Calculated properties

germanium-I, substitutional Cr, at the measured lattice, charge 0, spin 1, about Td symmetry, nucleus: Ge with 4 Ge at 2.45 Å, 6.21 Å from the atom with the most spin, mean of 12 alike by HSE06 (remark: may be spin-contaminated; the isotropic part lacks core polarization) → principal ⁷³Ge hyperfine value (smallest in size) 1.51 MHz, principal ⁷³Ge hyperfine value (middle in size) 1.58 MHz, principal ⁷³Ge hyperfine value (largest in size) 3.29 MHz
rutile germania (P4_2/mnm), Cd substituting for Ge, charge 0, spin 1, about D2h symmetry, nucleus: Ge with 6 O at 1.84 to 1.93 Å, 2.94 Å from the atom with the most spin, mean of 2 alike by HSE06 (remark: the isotropic part lacks core polarization) → principal ⁷³Ge hyperfine value (smallest in size) 7.31 MHz, principal ⁷³Ge hyperfine value (middle in size) 7.35 MHz, principal ⁷³Ge hyperfine value (largest in size) 7.36 MHz